DFT results

BaNiRhZn (R3m) / r2SCAN / net magnetic moment μ 0.09 Bohr magnetons per atom
CrRbSe2 (R3m) / r2SCAN / net magnetic moment μ 0.75 Bohr magnetons per atom
O6RhSrTe (P-31c) / r2SCAN / net magnetic moment μ 0.11 Bohr magnetons per atom
Al5ScTi2 (I4/mmm) / r2SCAN / net magnetic moment μ 0.00 Bohr magnetons per atom
FeMn2Pt (I-4m2) / r2SCAN / net magnetic moment μ 0.70 Bohr magnetons per atom
O3SrV (Cmcm) / r²SCAN+U / net magnetic moment μ 0.20 Bohr magnetons per atom
Ir4Sc3Zr (R-3m) / r2SCAN / net magnetic moment μ 0.11 Bohr magnetons per atom
IrPtTaV (Pmmm) / r2SCAN / net magnetic moment μ 0.00 Bohr magnetons per atom
H6K2LiMn (P-3m1) / r2SCAN / net magnetic moment μ 0.20 Bohr magnetons per atom
TaTi2W (Imma) / r2SCAN / net magnetic moment μ 0.35 Bohr magnetons per atom
Cs4NaO12Pu3 (I4/m) / r²SCAN+U / net magnetic moment μ 0.25 Bohr magnetons per atom
Ce2K3PaS6 (C2/m) / r²SCAN+rVV10 / net magnetic moment μ 0.33 Bohr magnetons per atom
Br4MnTl (P-1) / r²SCAN+U+rVV10 / net magnetic moment μ 0.00 Bohr magnetons per atom
BaCrO8P2 (P-3) / r²SCAN+U / net magnetic moment μ 0.17 Bohr magnetons per atom
Co6FeZr2 (C2/m) / r2SCAN / net magnetic moment μ 1.21 Bohr magnetons per atom
LiYCoF6 (P42nm) / r²SCAN+U / net magnetic moment μ 0.33 Bohr magnetons per atom
Li2NpPuS4 (P2/m) / r2SCAN / net magnetic moment μ 1.12 Bohr magnetons per atom
Pd2SnTi2 (Cmcm) / r2SCAN / net magnetic moment μ 0.42 Bohr magnetons per atom
FeSc2Zn3 (R-3m) / r2SCAN / net magnetic moment μ 0.32 Bohr magnetons per atom
CeK2Te4U (P2/m) / r²SCAN+rVV10 / net magnetic moment μ 0.50 Bohr magnetons per atom
H4O9P2V (P4/ncc) / r²SCAN+U / net magnetic moment μ 0.00 Bohr magnetons per atom
TiVZr2 (Fm-3m) / r2SCAN / net magnetic moment μ 0.08 Bohr magnetons per atom
Mn4Sb3Te (P-6m2) / r2SCAN / net magnetic moment μ 0.00 Bohr magnetons per atom
FeNi6Ti (P4/mmm) / r2SCAN / net magnetic moment μ 0.66 Bohr magnetons per atom
NbO6PuSr (P-31c) / r2SCAN / net magnetic moment μ 0.00 Bohr magnetons per atom
Mn2S6V (C2/m) / r²SCAN+rVV10 / net magnetic moment μ 0.00 Bohr magnetons per atom
Cl6CuPd (C2/m) / r²SCAN+rVV10 / net magnetic moment μ 0.00 Bohr magnetons per atom
LaNiO6SrTa (F-43m) / r²SCAN+U / net magnetic moment μ 0.00 Bohr magnetons per atom
FePd5Pt6 (Cmmm) / r2SCAN / net magnetic moment μ 0.60 Bohr magnetons per atom
Hf2MgNi9 (P4/mmm) / r2SCAN / net magnetic moment μ 0.10 Bohr magnetons per atom
Ag2CuF4 (Cmmm) / r²SCAN+U / net magnetic moment μ 0.14 Bohr magnetons per atom
RbTl2MoBr6 (P21/c) / r²SCAN+U+rVV10 / net magnetic moment μ 0.30 Bohr magnetons per atom